Computed values

Q: What does PBE give for C$_{2}$HfSi in No. 156?
A: The wavenumber of the lowest-lying optical phonon at the Brillouin zone centre (negative if imaginary) is 164.3 cm-1.